First-principles data

Compound & Space group & Method & Remark & Result \\
\hline
GaZnAsS & R3m, rhombohedral & r2SCAN with HSE06 band edges & - & p-type limit of E$_{F}$ − E$_{V}$ -0.30 eV; n-type doping limit below the CBM 0.31 eV \\
AlGeP & P3m1, trigonal & r2SCAN with HSE06 band edges & - & p-type limit of E$_{F}$ − E$_{V}$ -0.71 eV \\
Hf$_{2}$ON$_{2}$ & I4/mmm, tetragonal & r2SCAN with HSE06 band edges & - & p-type limit of E$_{F}$ − E$_{V}$ 1.33 eV; n-type doping limit below the CBM -0.22 eV \\
melilite-type MgBa$_{2}$Si$_{2}$O$_{7}$ & - & r2SCAN with HSE06 band edges & only lower bounds & p-type limit of E$_{F}$ − E$_{V}$ 1.18 eV \\